Simulation summary

## SnPt2S2Te2Se2 (space group Cm)
r2SCAN+D3(BJ) results
volume per atom: 23.8 Å3/atom

## In5PAs2Sb2 (space group Imm2)
HSE06 results
formation energy per atom: -0.28 eV per atom

## InGaTe3 (space group Cmc21)
SCAN+rVV10 results
computed minimum direct energy gap: 0.763 eV

## RbMgSbI6 (space group P312)
r2SCAN results
remark: without LO-TO splitting
top zone-centre optical mode: 208 cm-1

## ditungsten boride (W2B) (space group I4/mcm), biaxial ε_∥ = +1.5%, (110) plane
optB88-vdW results
density of states within about 0.2 eV of the Fermi energy: 0.573 states/eV per atom

## ZnCdS2 (space group P-4m2)
RPA@r2SCAN results
ΔH_mix relative to ZnS (F-43m) and CdS (F-43m): 16.32 meV per atom

## ZrAuCuAl (space group F-43m), on the lattice of ZrNiCuAl
r2SCAN results
lowest zone-center optical phonon frequency (negative if imaginary): 139.5 cm-1

## CaWO4 (space group P2/c), -1.6% biaxial strain in the (100) plane
DD-RSH-CAM results
computed minimum direct energy gap: 6.706 eV

## bismuth oxide (Bi2O3) (space group R-3c)
PBEsol results
remark: without LO-TO splitting
top zone-centre optical mode: 509 cm-1

## VMoO5 (space group P4/n)
rVV10 results
net magnetization: 0.14 μB per atom

## YAg2Zn2 (space group I4/mmm), +2.4% (110) biaxial strain, out-of-plane dimension fixed
HSE06 results
computed energy band gap: 0.00 eV

## Cs2NaAlBr3F3 (space group Fmm2)
MS0 results
volume per atom: 27.9 Å3/atom

## InAlP2 (space group I-42d)
rVV10 results
lowest zone-center optical phonon frequency (negative if imaginary): 80.95 cm-1

## Sc2Ni2Si (space group Immm)
MS1 results
formation energy per atom: -0.67 eV per atom

## Mn2CoGa (space group P4mm), on the lattice of Mn2CoAl
r2SCAN results
mean nearest-neighbor separation: 2.522 Å
avg. NN distance at the Ga site (14 neighbors): 2.726 Å

## BaAgSi6 (space group P4/mmm)
PET-OMat-S (machine-learned potential) results
elastic modulus C44: 22.25 GPa
Poisson's ratio ν_H in the Hill approximation: 0.353
polycrystalline longitudinal sound velocity: 4.743 km s⁻¹
polycrystalline transverse sound velocity: 2.259 km s⁻¹
elastic-constant Debye temperature T_D: 279.2 K

## AgCdInS3 (space group Cm)
PBEsol results
volume per atom: 24.2 Å3/atom

## CuHg2InSe4 (space group I-4), +1% biaxial strain in the (001) plane
r2SCAN results
lowest zone-center optical phonon frequency (negative if imaginary): 28.45 cm-1

## AgCuIn2Te4 (space group I-42m), +2% (001) biaxial strain, out-of-plane dimension fixed
r2SCAN results
lowest zone-center optical phonon frequency (negative if imaginary): 40.99 cm-1

## RuNiCu (space group I4mm)
PBEsol results
remark: without LO-TO splitting
top zone-centre optical mode: 266 cm-1

## K2PbF2Cl2 (space group I4/mmm)
HSE06 results
volume per atom: 27.3 Å3/atom

## NaLa2TaS6 (space group R3)
r2SCAN results
reciprocal of the direction-averaged inverse hole effective mass: 0.766 m_e
ω_max(Γ) of the simulation cell: 378.3 cm-1

## W2AlC (space group P63/mmc), -2.25% (10-10) biaxial strain, out-of-plane dimension fixed
HSE06 results
remark: without LO-TO splitting
top zone-centre optical mode: 755 cm-1

## Ag2B2SeTe3 (space group C2)
r2SCAN results
formation energy per atom: 0.08 eV per atom